1. monoclinic ZrO2 in P21/c, No. 14, C atom occupying an O lattice site adjacent to a F atom occupying an O lattice site, charge 0, spin 1/2, on the O site with 4 Zr at a mean 2.21 Å and the O site with 3 Zr at a mean 2.09 Å, about C1 symmetry, nucleus: Zr with 5 O at 2.09 to 2.17 Å, 1 F at 2.22 Å and 1 C at 2.24 Å, 2.24 Å from the atom with the most spin: DD-PBE0 on HSE06 geometries (remark: this charge is never the stable one) quadrupole coupling eQVzz/h of ⁹¹Zr -38.9 MHz, net spin on the atom (in its Voronoi cell) 0.065 electrons
2. HfZrO4 in Pc, No. 7, Al atom occupying a Hf lattice site adjacent to a Ga atom occupying a Hf lattice site, polar orthorhombic phase, Hf and Zr in alternate (001) planes, charge -1, spin 1/2, about C1 symmetry, nucleus: Zr with 7 O at 2.05 to 2.34 Å, 3.5 Å from the atom with the most spin: DD-PBE0 on HSE06 geometries (remark: this charge is never the stable one) quadrupole coupling eQVzz/h of ⁹¹Zr -26.0 MHz, net spin on the atom (in its Voronoi cell) -0.001 electrons
3. m-HfO2, Ti atom occupying a Hf lattice site adjacent to a Zr atom occupying a Hf lattice site, charge +1, spin 1/2, about C1 symmetry, nucleus: Zr with 7 O at 2.03 to 2.24 Å, part of the defect, 2.24 Å from the atom with the most spin: PBEsol on HSE06 geometries (remark: not checked against measurements) quadrupole coupling eQVzz/h of ⁹¹Zr -30.3 MHz
4. ZrSiO4 in I41/amd, P on Si's site next to a vacancy of Si, charge 0, spin 1/2, about Cs symmetry, nucleus: Zr with 8 O at 2.11 to 2.27 Å, 4.83 Å from the atom with the most spin: DD-PBE0 on HSE06 geometries quadrupole coupling eQVzz/h of ⁹¹Zr -14.5 MHz, net spin on the atom (in its Voronoi cell) -0.001 electrons